Computed values

When the Al_Ni substitutional defect at the NiAl(110)/Ru(0001) coincidence-lattice interface (1 antisite per 0.93 nm², 8:15 surface-cell coincidence, twist 30°, Ru strain -0.2% and -2.2%) is calculated with r2SCAN (remark: not checked against measurements; an idealized interface, with no sites tried inside the Ru; the conductor would break within itself first), the free-surface segregation energy from a substitutional site in bulk NiAl (negative if bound) (antisite atom on the Ru fracture surface) is -1.00 eV.
When interstitial H in amorphous In-Ga-Zn-O with an In:Ga:Zn atomic ratio of 2:1:3 (number of atoms: 162, sample index: 6) is calculated with HSE06 (relaxed in HSE06) + transition-state theory with r2SCAN prefactors (remark: a learned potential made the glass; the activation energy is too high, to judge by measurements), the common logarithm of the defect's diffusion coefficient in cm² s⁻¹, charge state +1, 100 °C is -20.2, the common logarithm of the defect's diffusion coefficient in cm² s⁻¹, charge state +1, 200 °C is -16.1, the common logarithm of the defect's diffusion coefficient in cm² s⁻¹, charge state +1, 300 °C is -13.5 and the common logarithm of the defect's diffusion coefficient in cm² s⁻¹, charge state +1, 400 °C is -11.6.
When the reaction Mg(CO)* + CO(g) → Mg(CO)2* at a top Mg atom (originally bonded to 5 F) on MgF2(110) (1.58 nm² cell) is calculated with ωB97M-V//r2SCAN+rVV10 (remark: not checked against measurements; a state may be metastable), the energy change on ligand uptake is 1.65 eV.
When the electron-induced loss of a singly charged chlorine cation from gas-phase ZrCl(NH2)3 leaving neutral Zr(NH2)3 and 2 free electrons is calculated with r2SCAN-D4//ωB97X-D3(BJ) (remark: not checked against measurements), the thermochemical reaction threshold ΔE(0 K) is 18.23 eV.
When the aqueous cleavage of the Si-O bond of SiF3-OSi(OH)3 (a cluster model of SiO2) by acid hydrolysis with H3O⁺ (3 further explicit waters, etchant at 1 mol/L, associative path) is calculated with LC-ωPBE-D3(BJ)/SMD//B3LYP-D4 (remark: this method missed its lab check; the change with temperature is unreliable; probably too high, as the hydronium must stay beside the bond), the log10 of the per-bond transition state theory rate in s⁻¹ at 80 °C in 1 M etchant is 0.3 and the log10 of the per-bond transition state theory rate in s⁻¹ at 160 °C in 1 M etchant is 0.6.
When the B_{P} defect in InP (N_defect = 1e20 cm^-3, charge state -2, free-carrier scattering omitted) is calculated with PBEsol (partly with r2SCAN force constants) + T-matrix and Boltzmann transport (remark: the same calculation in r2SCAN missed its lab check on dopants that give free carriers; the defect's scattering is probably a little low), the avg. phonon-defect scattering rate (ΔIFC only, f = 0.5 THz) is 0.0079 ns⁻¹, the avg. phonon-defect scattering rate (ΔIFC only, f = 1 THz) is 0.28 ns⁻¹, the avg. phonon-defect scattering rate (ΔIFC only, f = 1.5 THz) is 12 ns⁻¹, the avg. phonon-defect scattering rate (ΔIFC only, f = 2 THz) is 51 ns⁻¹ and the avg. phonon-defect scattering rate (ΔIFC only, f = 3 THz) is 5.5 ns⁻¹.
We ran PBEsol on HSE06 geometries on an O vacancy (charge +2; 1.8 Å into the orthorhombic Hf0.5Zr0.5O2 from the interface; nearest its centre are O at 2.0 Å, O at 2.0 Å and Zr at 2.1 Å) in a stack of (100)-oriented orthorhombic Hf0.5Zr0.5O2 on amorphous SiO2 (remark: atoms' shifts narrowly missed their lab check; one small model of the interface; the alloy is an ordered stand-in) and found that its defect-induced initial-state ΔEB(O 1s) for one atom at a distance of 2.8 Å from the defect center is 0.36 eV, its defect-induced O 1s core-level binding energy shift (initial-state approximation, single atom at 2.9 Å from the defect centre, lower-valued of 2 groups there) is 0.20 eV, its initial-state O 1s BE shift due to the defect for the atom with the higher of 2 distinct values 2.9 Å from its center is 0.48 eV, its defect-induced O 1s core-level binding energy shift (initial-state approximation, single atom at 3.0 Å from the defect centre, lower-valued of 2 groups there) is 0.27 eV, its initial-state O 1s BE shift due to the defect for the atom with the higher of 2 distinct values 3.0 Å from its center is 0.35 eV and its defect-induced initial-state ΔEB(O 1s) for one atom at a distance of 3.2 Å from the defect center is 0.53 eV.
When w-Al0.67Sc0.33N:Y with Y at 12.5% of cation sites (fully relaxed, single Al26Sc16Y6N48 SQS, single domain) is calculated with PBEsol (remark: not checked against measurements), the stress-form piezoelectric constant (e33) is 3.03 C/m2, the stress-form piezoelectric constant (e31) is -0.83 C/m2, the stress-form piezoelectric constant (e15) is -0.24 C/m2 and the piezoelectric modulus e31,f of a laterally clamped film is -3.25 C/m2.
We ran a collision-limit estimate on CCSD(T)//PBE0-D3(BJ) on the gas-phase reaction NiCl2(thf) → NiCl2 + THF (thf: tetrahydrofuran) (remark: not checked against measurements; the program warned about an electronic state) and found that its log10 k∞ (s⁻¹), upper bound, 200 °C is 3.4, its log10 k∞ (s⁻¹), upper bound, 300 °C is 5.8 and its log10 k∞ (s⁻¹), upper bound, 400 °C is 7.4.
When interstitial Pt in B-Ta2O5 (C2/c) is calculated with r2SCAN with HSE06 band edges (remark: a lower state may be missing; spin-orbit coupling matters here, and is left out; less sure for a partly filled d or f shell; the host's gap is unsure), the transition level (+2/0) above Ev is 2.74 eV and the transition level (+2/0) below Ec is 2.00 eV.
We ran r2SCAN+rVV10 on an unsupported 4-cation-layer slab model of the brookite TiO2 (210) surface (Miller indices referred to a 9.2 × 5.4 × 5.1 Å cell, clean surface) (remark: not checked against measurements) and found that its ECoN in cation layer 1 from the surface (mean of both sides) is 5.1 and its ECoN in cation layer 2 from the surface (mean of both sides) is 5.8.
When a lone Ru adatom on a double pseudomorphic Cu layer supported on Ru(0001) is calculated with r2SCAN+rVV10 (remark: not checked against measurements; the adatom is metastable, as it's lower once it enters or rearranges the surface; the added element's arrangement is assumed), the hopping barrier along the easiest diffusion direction is 0.255 eV and the barrier for replacement of a surface-layer atom by the adatom (exchange process) is 0.330 eV.
We ran r2SCAN+rVV10 on the reaction Fe* + SiCl4(g) → [1 Si in Fe's place, with 1 Cl adsorbed]* + FeCl3(g) at a top Fe atom (originally bonded to 5 O) on clean (01-12)-oriented α-Fe2O3 slab (lateral cell area of 1.35 nm²) (remark: not checked against measurements; a state may be metastable) and found that its ΔE of the conversion reaction is -0.66 eV.
When the Al_{Si}–S_{Si} complex in Si (charge 0, spin 1/2, about Cs symmetry, nucleus: Si with 4 Si at 2.35 to 2.36 Å, 5.78 Å from the atom with the most spin) is calculated with r2SCAN on HSE06 geometries, the net unpaired spin inside the atomic Voronoi polyhedron is 0.015 electrons.
When the reaction O-H* + WF6 → O-WF5* + HF on OH-covered Cu2O(100) (5.6 bridging OH per nm²), a model for native Cu oxide (lateral cell area: 1.43 nm²) is calculated with rev-vdW-DF2//r2SCAN+rVV10 (remark: r2SCAN+rVV10 missed its lab check on barriers), the reaction barrier from the adsorbed state is 0.59 eV and the ETS relative to the separated reactants is 0.13 eV.
We ran r2SCAN+rVV10 on Ba-doped tetragonal (P42/nmc) HfO2 with Ba on 3.12% of cation sites and compensating vacancies on 1.56% of O sites (coherent with the (001) plane of the polar phase at 0% biaxial strain, in its own most stable orientation, one SQS supercell (Hf31BaO63)) (remark: the tetragonal cell is distorted, and is tetragonal only on average) and found that its effective coordination number around Ba is 8.3, its average bond length lav of Ba is 2.639 angstrom, its effective coordination number around Hf is 6.6, its average bond length lav of Hf is 2.133 angstrom, its effective coordination number around O is 3.3 and its average bond length lav of O is 2.138 angstrom.
When Ni3SrGe2 (P63/mmc, no. 194) (J ⟂ [11-20] within the (0001) surface plane, single crystal, Fuchs-Sondheimer-type diffuse surfaces with p = 0) is calculated with r2SCAN + a Boltzmann size-effect model (remark: not checked against measurements; its bulk resistivity comes from a calculation that missed its lab check), the electrical resistivity at T = 295 K for a square cross-section interconnect line with 5 nm width is 18.8 μΩ·cm, the electrical resistivity at T = 295 K for a square cross-section interconnect line with 10 nm width is 13.7 μΩ·cm and the electrical resistivity at T = 295 K for a square cross-section interconnect line with 20 nm width is 11.1 μΩ·cm.
When adsorbed HCN on Rh(111) is calculated with optB88-vdW//rev-vdW-DF2 (remark: the same calculation in rev-vdW-DF2 missed its lab check), the energy of adsorption (negative = exothermic) is -1.42 eV and the formation energy w.r.t. CH4(g) + NH3(g) + H2(g) is 1.68 eV.
When an O atom (bonded to 3 In; 3.77 Å from the defect) at interstitial H (charge -1; as a hydroxyl; nearest metals In at 2.4 Å, In at 2.5 Å, In at 2.5 Å, In at 2.6 Å and In at 3.1 Å) in amorphous indium gallium zinc oxide with an atomic ratio of In:Ga:Zn = 10:1:1 is calculated with r2SCAN (remark: not checked against measurements; a learned potential made the glass; it may ionize in a larger cell; metals trap two of the electrons, and in HSE06 such forms are almost never as stable as charge +1; includes a lasting rearrangement of the glass; without the cell's charged background, about 0.2 eV higher per unit of positive charge; with the core hole its sign may differ), the initial-state O 1s core-level shift (CLS) from the mean O binding energy in the defect-free film is -0.09 eV and the defect-induced initial-state shift in the O 1s binding energy of the same atom is 0.31 eV.
We ran r2SCAN with HSE06 band edges on the As_{i} defect in tetragonal TiBaO3 (remark: the perfect host is probably unstable at 0 K; a lower state may be missing; the host's gap is unsure) and found that its transition level (+3/-1) above Ev is 2.92 eV and its transition level (+3/-1) below Ec is 0.39 eV.
We ran r2SCAN ΔSCF on r2SCAN+rVV10 geometries on a Sb atom (bonded to 3 O) of gaseous triethoxoantimony (Sb(OEt)3) (isolated gas-phase molecule) (remark: its lab check passed, but lacked some of these elements) and found that its Sb 3d5/2 CLS relative to Sb coordinated to 3 H in an isolated SbH3 molecule is 0.35 eV, its initial-state contribution to the Sb 3d5/2 core-level shift relative to Sb bonded to 3 H in gas-phase SbH3 is 0.72 eV and its screening contribution to the Sb 3d5/2 binding energy shift with respect to Sb bound to 3 H atoms in gaseous SbH3 is -0.37 eV.
We ran PBEsol ΔSCF on r2SCAN+rVV10 geometries on an O atom (bonded to Mo; accepting an H bond from O) of intact adsorbed MoO2Cl2 on non-crystalline HfO2 carrying 6.7 OH per nm² of surface (surface coverage 0.84 nm⁻²) (remark: not checked against measurements; one small patch, and a learned potential made the glass; less sure, as electrons probably drifted into a level that the hole pulls down) and found that its ΔEB(O 1s) relative to Mo-bonded O in MoO2Cl2 gas is -2.81 eV.
We ran r2SCAN+rVV10 on a cubic AlN (110) slab model (rock salt, Fm-3m, 9 cation layers, no substrate) (adsorbate-free) (remark: not checked against measurements) and found that its surface stress along the 2.85 Å cell edge (tensile positive) is -8.57 N/m, its surface stress τ transverse to the 2.85 Å unit-cell edge (τ > 0 tensile) is 11.01 N/m and its shear surface stress along the 2.85 Å cell edge (absolute value) is 0.01 N/m.
When GaN (P63mc, no. 186) (hexagonal wurtzite, one-dimensional strain perpendicular to (0001), lateral cell dimensions kept constant) is calculated with r2SCAN, the minimum acoustic wave modulus ρv_min² (12% strain in tension) is 62.0 GPa.